Calculated properties

| formula | case | method | remark | result |
|---|---|---|---|---|
| hydrogen-terminated silicon (110) surface with one H on each topmost atom | recoil ejection of SiH from the surface, kick 25° from the outward normal at a random open azimuth to the group SiH as a whole, which has 3 Si-Si bonds to the surface and whose Si lies 1.22 Å below the highest atom, 1.25 nm² cell at 0 K | r²SCAN | this method missed its lab check on differences between elements' cohesive energies | unrelaxed binding energy of SiH (cost of removal as a neutral unit, all atoms fixed) 7.30 eV |
| rearranged form of amorphous SiO2 with F | recoil ejection of F from the surface, kick along the outward normal to the F atom, which has 1 F-Si bond to the surface and is outermost, 1.45 nm² cell at 0 K | RPBE on r2SCAN geometries | not checked against measurements; a learned potential made the glass | energy to remove a neutral F atom to infinity without relaxation 6.75 eV |
| rearranged form of bare monoclinic HfO2(001) | recoil ejection of O from the surface, kick 25° from the outward normal at a random open azimuth to the O atom, which has 2 O-Hf bonds to the surface and is outermost, 1.06 nm² cell at 0 K | RPBE on r2SCAN geometries | not checked against measurements | energy to remove a neutral O atom to infinity without relaxation 9.10 eV |
| bare Cu(110) surface | recoil ejection of Cu from the surface, kick along the outward normal to the Cu atom, which has 7 Cu-Cu bonds to the surface and is outermost, 0.72 nm² cell at 0 K | RPBE on r2SCAN geometries | the same calculation in r2SCAN missed its lab check on differences between elements' cohesive energies | energy to remove a neutral Cu atom to infinity without relaxation 3.17 eV |
| restructured a-Si3N4 with NH2 and NH | recoil ejection of H from the surface, H recoil perpendicular to and away from the surface, outermost site, 1 H–N surface bond, cell area 1.16 nm², 0 K | r2SCAN+rVV10 on r2SCAN geometries | not checked against measurements; a learned potential made the glass | energy to remove a neutral H atom to infinity without relaxation 5.18 eV |
| Cl-terminated Si0.5Ge0.5(100)-(2×1) (one Cl per dimer atom) | recoil ejection of SiCl from the surface, 1.22 nm² cell, 0 K, initial velocity along the outward normal given to the whole SiCl unit, which is anchored by 3 Si-Ge bonds and whose Si sits 2.03 Å below the top atom | HSE06 on r2SCAN geometries | not checked against measurements | unrelaxed binding energy of SiCl (cost of removal as a neutral unit, all atoms fixed) 5.65 eV |